DFT results

Calculations on Ta in place of Hf paired with N in place of O at the 180° domain wall on (010) in polar orthorhombic (Pca21) HfO2 (sign change of the tetragonal order parameter at a locally Pbca wall, polar sheets in register, charge 0 defect at (x, y, z) = (0, 0, 0) and (0.25, -0.25, 0.25) of the nonpolar parent cell, 3-fold O site, one such defect every 53 Å² of wall) with PBEsol on r2SCAN+rVV10 geometries (remark: not checked against measurements) yield an Eb to the domain wall (positive if attractive) of 0.081 eV and an absolute difference in defect energy between the two domains of 0.000 eV. Calculations on Zr in place of Hf at the 180° domain wall on (010) in polar orthorhombic (Pca21) Hf0.5Zr0.5O2 (with the tetragonal pattern kept and the polar layers in register, cations ordered in planes that alternate along c, at -2% biaxial strain across the polar axis, charge 0, defect at (0, 0, 0) of the non-polar parent's cell, one defect per 53 Å² of wall) with LDA on r2SCAN+rVV10 geometries (remark: not checked against measurements) yield an Eb to the domain wall (positive if attractive) of 0.080 eV and an absolute difference in defect energy between the two domains of 0.005 eV. Calculations on Gd-for-Hf substitution at the (100)-plane 180° ferroelectric domain wall in o-phase (Pca2_1) Hf0.5Zr0.5O2 (no reversal of the tetragonal pattern, no shift between polar layers, [001]-ordered alternating cation planes, defect charge -1 e, site (0, 0, 0) in the nonpolar parent cell, areal defect density on the wall 1/(51 Å²)) with r2SCAN on r2SCAN+rVV10 geometries (remark: not checked against measurements; the two domains differ here, though by symmetry they shouldn't; the fixed cell favours places midway through a step; uncorrected for its images' field, which can attract the wall) yield an Eb to the domain wall (positive if attractive) of -0.014 eV. Calculations on C in place of N at the 180° domain wall on (10-10) in wurtzite AlN (the zigzag inversion boundary IDB*, at +4% biaxial strain across the polar axis, charge -1, one defect per 94 Å² of wall) with PBEsol on r2SCAN+rVV10 geometries (remark: not checked against measurements; uncorrected for its images' field, which can attract the wall) yield an Eb to the domain wall (positive if attractive) of 0.054 eV and an absolute difference in defect energy between the two domains of 0.000 eV. Calculations on K dopant on the Ba sublattice at the (100)-plane 180° domain wall in tetragonal BaTiO3 (under SrTiO3 epitaxial constraint on a and b, charge state -1, defect at (0, 0, 0) in paraelectric-cell coordinates, wall area per defect 65 Å²) with PBEsol on r2SCAN+rVV10 geometries (remark: not checked against measurements; uncorrected for its images' field, which can attract the wall) yield an Eb to the domain wall (positive if attractive) of 0.002 eV and an absolute difference in defect energy between the two domains of 0.000 eV. Calculations on N-for-O substitution at the (100)-plane 180° ferroelectric domain wall in o-phase (Pca2_1) HfO2 (with the tetragonal pattern reversed and the polar layers in register, charge -1, defect at (0.25, 0.75, 0.25) of the non-polar parent's cell, 3-fold O site, one defect per 51 Å² of wall) with HSE06 on r2SCAN+rVV10 geometries (remark: not checked against measurements; uncorrected for its images' field, which can attract the wall) yield an Eb to the domain wall (positive if attractive) of 0.056 eV and an absolute difference in defect energy between the two domains of 0.003 eV. Calculations on Nb in place of Li at the 180° domain wall on (11-20) in R3c LiNbO3 (the Y wall, charge +4, defect at (0.25, 0.25, 0.25) of the non-polar parent's rhombohedral cell, one defect per 82 Å² of wall) with r2SCAN+rVV10 (remark: not checked against measurements; a deeper place may be missing; uncorrected for its images' field, which can attract the wall) yield an Eb to the domain wall (positive if attractive) of 0.081 eV. With r2SCAN on r2SCAN+rVV10 geometries, we obtain for an O-site vacancy defect within a 180° ferroelectric domain wall lying in the (21-30) plane of wurtzite ZnO (IDB*-type boundary kinked every 2½ cells, advancing by displacement of its kinks, defect in the +2 charge state, 89 Å² of wall per defect) (remark: not checked against measurements; uncorrected for its images' field, which can attract the wall) an Eb to the domain wall (positive if attractive) of 0.242 eV and an absolute difference in defect energy between the two domains of 0.000 eV.